elemental silicon-I, pair made of Te on a lattice site and Ge on a lattice site (Te_Si–Ge_Si), net spin 0 μB at charge +2 and 1 μB at charge +1; DD-r²SCAN; transition level above valence band (+2/+1) 0.69 eV; transition level below conduction band (+2/+1) 0.46 eV
In interstitial in a-HfO2, charge +1, Fermi level at mid-gap, mean over cells' lowest sites; PBEsol on r²SCAN geometries (remark: not checked against measurements; a learned potential made the glass); solution energy (against bulk In) 0.92 eV; solution energy (against a free In atom) -1.81 eV
monoclinic HfO2(001) after amination, with bridge-bonded NH2 at 3.8 nm⁻² and bridge-bonded OH at 3.8 nm⁻², surface Hf atom (bonded to 5 O and N, and to O of the adsorbate; 1.2 Å below the adsorbate-free surface's top heavy atom) beside reacted H2O (split into OH (on Hf) and H (on N)), coverage 0.95 per nm²; PBEsol ΔSCF on r²SCAN+rVV10 geometries (remark: its lab check passed, but had no case like this; the surface is metastable, as it has a lower form; other products may be lower; less sure for a transition metal in a compound); core-level Hf 4f7/2 binding-energy shift (relative to the substrate's own line) -0.03 eV
single Cl-for-O substitution in a low-density model of amorphous InGaZnO4 at 4.75 g/cm³, at an O site originally bonded to Zn at 2.06 Å, In at 2.07 Å, In at 2.09 Å; HSE06 (relaxed in HSE06) (remark: a learned potential made the glass; not checked against measurements; one site in one model; one of its charges may have a lower form; the ion has left its site, so it's more like an interstitial near a neutral vacancy; includes a lasting rearrangement of the glass); transition level below conduction band (+1/-1) 0.09 eV
zinc-blende gallium monophosphide, Pt dopant on a Ga site (Pt_Ga), charge +1, spin 1, about Cs symmetry, nucleus: Pt with 4 P at 2.31 to 2.34 Å, part of the defect and with the most spin; DFT-HSE06 (remark: the ground state is unsure); net spin on the atom (in its Voronoi cell) 0.596 electrons; net s spin on the atom (in its PAW sphere) -0.003 electrons; net p spin on the atom (in its PAW sphere) 0.039 electrons; net d spin on the atom (in its PAW sphere) 0.381 electrons
2H-tungsten(IV) sulfide in P6_3/mmc, pair made of a C dopant on a S site and a C dopant on a S site (C_S–C_S), 2H polytype, at the measured lattice, charge -1, D3h symmetry, atom: one of the defect's two C, with 1 C and 3 W as neighbours; DFT-r2SCAN; on-site force constant (stiffest axis, with all other atoms held) 21.4 eV/Å²; on-site force constant (middle axis, with all other atoms held) 21.3 eV/Å²; on-site force constant (softest axis, with all other atoms held) 15.3 eV/Å²
TaN in P-62m, Pd migration by the vacancy mechanism, on Ta's site, paired with a vacancy of Ta; RPBE on r²SCAN geometries (remark: the same calculation in r2SCAN missed its lab check; may not be converged with the cell's size); activation energy of diffusion at a fixed vacancy concentration 3.48 eV
interstitial N at the Σ5 (310)[001] symmetric tilt grain boundary in θ-CuAl2, 1.1 solute atoms per nm²; DFT-PBEsol (remark: not checked against measurements; may include another fault beside the boundary); segregation energy from the same sort of site in bulk CuAl2 (negative if bound) (most stable site) -0.16 eV
bare C54-TiSi2(001), surface Ti atom (bonded to 8 Si, and to F of the adsorbate; level with the adsorbate-free surface's top heavy atom) beside intact adsorbed CF3, coverage 0.64 per nm²; RPBE ΔSCF on r²SCAN+rVV10 geometries (remark: its lab check passed, but had no case like this; the thin slab distorts; the surface is metastable, as it has a lower form; its calibration, in a metal, may not carry over); core-level Ti 2p3/2 binding energy (from the Fermi level, calibrated to one measured line) 453.94 eV
initially bare monoclinic WO3 (001) surface at a HF coverage of 2.8 nm⁻², removal of one surface atom as H2O(g), 1.08 nm² cell; HSE06//r²SCAN+rVV10 (remark: not checked against measurements; an upper bound); removal energy (at the easiest site found, with any ligands taken from the surface) 0.89 eV
amorphous mixed oxide of indium, gallium and zinc in the atomic proportions 4:2:3, In atom (neighbours O at 2.06, 2.10, 2.11, 2.11 and 2.28 Å; nearest metal Zn at 2.99 Å; 2.26 Å from the defect) at an O vacancy (charge +2; the missing O was bonded to 4 In; nearest metals In at 2.3 Å, In at 2.5 Å, In at 2.6 Å, Zn at 3.2 Å and In at 3.4 Å); LAK on r²SCAN geometries (remark: such values missed their lab check, which had only other elements; a learned potential made the glass); quadrupole coupling C_Q of ¹¹⁵In 206 MHz; field-gradient asymmetry η 0.18
reaction Ru(acac)2(CO)2* → Ru(acac)2(CO)* + CO* on Al-terminated RuAl(100) precovered with 22.3 Ru per nm², 1.61 nm² cell, acac: acetylacetonate; rev-vdW-DF2 (remark: the program warned about an electronic state; the search may have missed a lower arrangement of the layer); Ru-C distance in the transition state (breaking bond) 2.53 Å; magnitude of the transition state's imaginary frequency (rigid slab) 45 cm-1; net Bader charge on the adsorbate in the transition state -1.24 e; zero-point correction to the forward barrier -0.09 eV
β-phase Si3N4 (0001) surface with areal densities of 6.0 NH2/nm² and 6.0 NH/nm², band of the symmetric C-H stretch of CH3 bonded to C (one mode per cell) at the reacting site after the step N-H* + Si(nPr)(OMe)3 → N-Si(nPr)(OMe)2* + MeOH, 1.5 nm² cell; r²SCAN+rVV10 (remark: not checked against measurements; the product may have lower forms); infrared intensity (per cell, field normal to the surface) 3.3 km/mol
amorphous mixed oxide of indium, gallium and zinc in the atomic proportions 3:1:1, O atom (bonded to 2 In and 1 Ga; 1.76 Å from the defect) at interstitial H (charge -1; as a hydroxyl; nearest metals Zn at 2.6 Å, In at 2.9 Å, In at 2.9 Å, Ga at 3.0 Å and In at 3.1 Å); DFT-r2SCAN (remark: such values missed their lab check; a learned potential made the glass; it may ionize in a larger cell; metals trap two of the electrons, and in HSE06 such forms are almost never as stable as charge +1); quadrupole coupling C_Q of ¹⁷O 3.32 MHz; field-gradient asymmetry η 0.56
aqueous cleavage of the Si-O bond of Si(OSiH3)2(CH3)-OSiH3 (a cluster model of a low-k organosilicate) by water (helped by F⁻), 3 further explicit waters, etchant at 1 mol/L, associative path; ωB97M-V/C-PCM//B3LYP-D4 (remark: this method missed its lab check); Gibbs energy of the first intermediate relative to the separated reactants (adduct, 25 °C) 65.0 kJ/mol; Gibbs energy of the second transition state relative to the separated reactants (2 H transfers, 25 °C) 89.3 kJ/mol; Gibbs energy of the second intermediate relative to the separated reactants (adduct, 25 °C) 76.4 kJ/mol; Gibbs energy of the third transition state relative to the separated reactants (Si-O breaks and H transfer, 25 °C) 79.2 kJ/mol
the reaction cyclo[C(CH2)CHCHCHCH]* → cyclo[C(CH2)CCHCHCH]* + H* on Si-terminated ZrSi2(021) (axes c < a < b); rev-vdW-DF2; C-H distance in the transition state (breaking bond) 1.64 Å; magnitude of the transition state's imaginary frequency (rigid slab) 1018 cm-1; net Bader charge on the adsorbate in the transition state -1.75 e; zero-point correction to the forward barrier -0.16 eV
amorphous In-Zn-O with In:Zn = 2:1, O atom (neighbours In at 2.10 Å (which has 5 O), In at 2.12 Å (4 O), Zn at 2.18 Å (4 O), In at 2.27 Å (5 O); 2.89 Å from the defect) at an O vacancy (charge 0; the missing O was bonded to 3 In and 1 Zn; nearest metals In at 1.2 Å, In at 2.2 Å, In at 2.4 Å, Zn at 2.6 Å and In at 3.6 Å); LAK on r²SCAN geometries (remark: such values missed their lab check; a learned potential made the glass; it may ionize in a larger cell); quadrupole coupling C_Q of ¹⁷O 1.67 MHz; field-gradient asymmetry η 0.64
amorphous mixed oxide of indium, gallium and zinc in the atomic proportions 1:1:2, Ga atom (bonded to 4 O; 2.84 Å from the defect) at interstitial H (charge -1; as a hydroxyl; nearest metals Zn at 2.5 Å, Zn at 2.5 Å, Zn at 2.7 Å, Ga at 2.8 Å and In at 3.1 Å); HSE06 on r²SCAN geometries (remark: such values missed their lab check; a learned potential made the glass; it may ionize in a larger cell; metals trap two of the electrons, and in HSE06 such forms are almost never as stable as charge +1; includes a lasting rearrangement of the glass); quadrupole coupling C_Q of ⁷¹Ga -22.6 MHz
TiF4 adsorbed on the Al-terminated Al3Ti(110) surface pre-covered by 17.1 H nm⁻², 1.4 nm² cell; r²SCAN+rVV10//rev-vdW-DF2 (remark: the same calculation in rev-vdW-DF2 missed its lab check on clean surfaces; the search may have missed a lower arrangement of the layer); adsorption energy (negative if bound) -1.19 eV
amorphous In-Ga-Zn oxide (In:Ga:Zn = 2:1:1), O atom (neighbours Ga at 1.85 Å (which has 5 O), Zn at 1.90 Å (4 O), In at 2.21 Å (6 O)), defect-free, quenched sample 8, 1 eV broadening, energy scale calibrated to ZnO's measured peak; LAK with a full core hole on r²SCAN geometries (remark: not checked against measurements; a learned potential made the glass); peak cross-section of the O K-edge absorption (1st of 3 peaks) 0.89 Mb; peak cross-section of the O K-edge absorption (2nd of 3 peaks) 0.85 Mb; peak cross-section of the O K-edge absorption (3rd of 3 peaks) 0.35 Mb
F-doped rutile GeO2 (P42/mnm) with 1.04% of the O sites substituted (7.5×10²⁰ cm⁻³), periodic array of neutral dopants, at the undoped r2SCAN lattice, no spin-orbit coupling; LAK on r²SCAN geometries (remark: not checked against measurements); Fermi level above the conduction band edge (undoped host with as many electrons in jellium) 0.874 eV
Si-Si scission by OH⁻(aq) (Si model cluster: Si(SiH3)2(OH)-SiH3), no further explicit waters, etchant at 1 mol/L, associative path; DLPNO-CCSD(T)/CBS//B3LYP-D4 plus ωB97M-V/SMD solvation (remark: this method missed its lab check; the change with temperature is unreliable; with so few waters the barrier may be far off); log10 of the Eyring rate per bond in s⁻¹ (80 °C, 1 mol/L of etchant) 2.9
diamond-cubic Ge in Fd-3m, Al on Ge's site next to In on Ge's site, net spin 1 μB at charge -1 and 0 μB at charge -2; DFT-r2SCAN (remark: the pair isn't bound at some charges; such energies were too low in their lab check); vertical photoionization energy (electron release from charge -2) 0.21 eV; vertical emission energy if radiative (hole capture at charge -2) 0.24 eV; vertical photoionization energy (hole release from charge -1) 0.42 eV
α-cristobalite SiO2(101) with 4.9 single silanols per nm², surface O atom (bonded to H and Si, and to Mg of the adsorbate; level with the adsorbate-free surface's top heavy atom; one of 2 alike) beside the adsorbed product of the step O-Mg(C5H5)* + O3 → O-Mg(C5H5O3)* (earlier: MgCp2 binds at O-H and loses Cp as CpH), coverage 0.61 per nm²; r²SCAN on r²SCAN+rVV10 geometries (remark: the product may have lower forms); Bader charge of O (ground state) -1.52 e; Bader charge of O (with the core hole, counting its charge) -1.02 e
the second transition state in the aqueous cleavage of the Si-C bond of SiF3-C2H5 (a cluster model of a low-k film, as made or after a plasma) by HF, 3 further explicit waters, etchant at 1 mol/L, associative path; at this point: Si-O forms, Si-C breaks and 2 H transfers; ωB97M-V/SMD//B3LYP-D4; Si-C Wiberg bond order (bond to the leaving group) 0.45; intrinsic atomic orbital charge on the central Si 2.03 e; intrinsic atomic orbital charge on the leaving C -0.68 e
Co substituting for Al at the Σ11 (113)[1-10] symmetric tilt grain boundary in L12 Al3Sc, 0.9 solute atoms per nm²; RPBE (remark: not checked against measurements; the solute's site lies off the boundary plane); segregation energy from the same sort of site in bulk Al3Sc (negative if bound) (most stable site) 0.21 eV
GaN(0001) surface with 3/4 of the topmost Ga atoms terminated by OH and the remaining 1/4 by H2O, surface Ga atom (bonded to 3 N, and to Cl of the adsorbate; 1.9 Å below the adsorbate-free surface's top heavy atom) beside reacted SiMe3Cl (split into C3H10OSi (with OH from the slab, with no bond to the surface) and Cl (on Ga)), coverage 0.95 per nm²; r²SCAN ΔSCF on r²SCAN+rVV10 geometries (remark: its lab check passed, but had no case like this; the slab has an unscreened polarization field; the surface is metastable, as it has a lower form; the slab's own field lowers the top's lines by roughly 0.2 eV against the substrate's; other products may be lower); core-level Ga 2p3/2 binding-energy shift (relative to the substrate's own line) 0.12 eV; initial-state part of the Ga 2p3/2 shift (relative to the substrate's own line) -0.02 eV
amorphous Ga2O3 (a-Ga2O3), Ga atom (bonded to 4 O; to 5 O without the defect; 2.21 Å from the defect) at an O vacancy (charge +2; the missing O was bonded to 3 Ga; nearest metals Ga at 2.1 Å, Ga at 2.2 Å, Ga at 3.0 Å, Ga at 3.1 Å and Ga at 3.3 Å); DFT-r2SCAN (remark: not checked against measurements; a learned potential made the glass; without the cell's charged background, about 0.2 eV higher per unit of positive charge; with the core hole its sign may differ); initial-state Ga 1s binding-energy shift (relative to its element's mean in the defect-free film) 0.47 eV; initial-state Ga 1s binding-energy shift (relative to the same atom without the defect) 0.67 eV
4H-SiC in P63mc, C on Si's site next to interstitial F, on the hexagonal site of Si, net spin 1 μB at charge 0 and 0 μB at charge -1, in a metastable form at charge -1; DD-r²SCAN (remark: one charge is never the lowest (negative U); the pair isn't bound at some charges); transition level above valence band (0/-1) 3.07 eV; transition level below conduction band (0/-1) 0.43 eV
layered hexagonal GaN doped with 33.3 cat% Lu, held flat, clamped to the wurtzite phase's (0001) plane at 0% biaxial strain, one quasi-random Ga32Lu16N48 cell; r²SCAN+rVV10 (remark: not checked against measurements); lattice constant a 3.358 Å; lattice constant c 5.013 Å
2H-molybdenum(IV) selenide in P6_3/mmc, Rh dopant on a Mo site (Rh_Mo); DFT-HSE06 (remark: this charge state isn't settled); distance from the Rh atom to its nearest neighbour, Se (charge -2) 2.38 Å; displacement of the Rh atom from the lattice site (charge -2) 0.65 Å
ZnO (wurtzite), Zr content 2.08% of cation sites, compensating cation vacancies 2.08% of cation sites, stress-free, one quasi-random Zn46ZrO48 cell; r²SCAN+rVV10; density 5.713 g/cm³; effective polar phonon frequency (perpendicular to c) 399 cm-1; effective polar phonon frequency (along c) 339 cm-1